DFT results

AlB5N6 in R32 was studied in PBE+D3(BJ), where its average electron effective mass equals 1.02 m0. An atomically thin sheet of SnS2 was studied in PBEsol+D3(BJ), where its average electron effective mass equals 0.35 m0. Within LDA, Mg2Ge2N3Cl3 in R3 (+1.2% biaxial strain in the (10-10) plane) is found to have an average electron effective mass of 0.35 m0. Within PBEsol, TaSb2VO10 in Amm2 (remark: doubtful: the differences between the cells may be largely numerical noise or rounding) is found to have an average electron effective mass of 0.49 m0.